{"formula": "Sc₃CoCu₂", "sg": "#65", "case": "(010) slab, d_slab = 13.4 Å", "xc": "r²SCAN", "workfunction [eV]": 3.6}
{"formula": "Pd₁₃Sn₂", "sg": "#2", "case": "(010) slab, d_slab = 11.9 Å", "xc": "HSEsol", "electronic density of states near the Fermi level (within about 0.2 eV) [states/eV per atom]": 0.617}
{"formula": "Fe5CoNi4", "case": "(110) film, about 8 Å thick ({310} on the underlying tetragonal axes)", "xc": "HSE", "calculated Eg [eV]": 0.0}
{"formula": "ZrMo₂SiC₄", "sg": "#156", "case": "(112̄0) slab, d_slab = 5.1 Å", "xc": "GGA-PBEsol", "surface energy γ [J/m2]": 2.1}
{"formula": "Ba₄Sr₂Ca₃", "sg": "#12", "case": "(100) slab, d_slab = 9.4 Å", "xc": "r²SCAN+SOC", "workfunction [eV]": 2.3}
{"formula": "Ta₃W₂C₅", "sg": "#71", "xc": "rMS-RPBEl", "electronic density of states near the Fermi level (within about 0.2 eV) [states/eV per atom]": 0.361}
{"formula": "Pt₃Al", "sg": "#221", "case": "Pb_{Al} defect, site fraction 1/8", "xc": "GGA-PBEsol", "electronic density of states near the Fermi level (within about 0.4 eV) [states/eV per atom]": 0.567}
{"formula": "TiVO₄", "sg": "#11", "xc": "r²SCAN", "calculated Eg [eV]": 0.7}
{"formula": "ferroelectric LiTaO₃", "sg": "#161", "case": "Pt_{Li} defect, site fraction 1/8", "xc": "r²SCAN+rVV10", "net spin magnetisation per cell [Bohr magnetons]": 1, "largest single-site spin moment (m_max) [Bohr magnetons]": 0.637}
{"formula": "WRhPt", "sg": "#107", "case": "(110) slab, d_slab = 3.9 Å", "xc": "GGA-PBEsol", "surface energy γ [J/m2]": 2.9}
{"formula": "MoFe₄", "sg": "#139", "case": "(001) slab, d_slab = 14.5 Å", "xc": "GGA-PBEsol", "magnetization M [μB per atom]": 1.8}
{"formula": "Nb₅SiAs₂", "sg": "#140", "case": "(101) slab, d_slab = 11.4 Å", "xc": "optB88-vdW", "workfunction [eV]": 4.3}